DFT results

[MACE-MPA-0 (machine-learned potential)] Sc4CuAgAl2 in P4/mmm: shear modulus (Hill average) = 44.11 GPa, Young's modulus (Hill average) = 109.6 GPa, elastic constant C11 = 148.8 GPa, elastic constant C12 = 6.81 GPa, elastic constant C13 = 56.51 GPa, elastic constant C33 = 100.9 GPa
[vdW-DF-C09] SnZr2CGe2 in P3m1: density of states within about 0.2 eV of the Fermi level = 0.566 states/eV per atom
[r²SCAN+D3(BJ)] AlB3N2P2 in P3m1, +2.4% biaxial strain in (0001), no Poisson relaxation: density of states within about 0.2 eV of the Fermi level = 0.173 states/eV per atom, mean in-plane stress, positive in tension = 10.12 GPa
[DFT-PBE] ordered NbPtS2Te1.5Se0.5, free-standing 2D crystal (remark: doubtful): work function = 4.52 eV
[RPBE] L12 PtAu3 in Pm-3m (remark: doubtful: the k-mesh, or the interpolation on it, may be too coarse): density of states within about 0.2 eV of the Fermi level = 0.473 states/eV per atom, mean Fermi velocity = 6.787 10⁵ m/s
[DFT-PBE] Cd2VO4 in I4/mmm (remark: doubtful): computed band gap = 0.00 eV
[RPBE] RbPbI3 in Pnma: electron effective mass = 0.50 m_e
[DFT-PBEsol] Al2GaN2As in P3m1: formation energy = -0.65 eV/atom
[DFT-PBE] TlNaNiF4 in I4mm (remark: doubtful: it includes the strain energy of another functional's geometry): formation energy = -1.93 eV/atom
[DFT-PBEsol] HfSiC2 in P63mc, 7.5 GPa (remark: doubtful): mean electronic relative permittivity = 13.19, long-wavelength refractive index (mean over directions) = 3.632
[optB88-vdW] ordered Zr0.5Ti0.5SnS4 in P2/m: density of states within about 0.4 eV of the Fermi level = 0.169 states/eV per atom
[DFT-r2SCAN] Nb3Mo3C4 in P4mm, at 7.5 GPa: change in volume = -2.578 %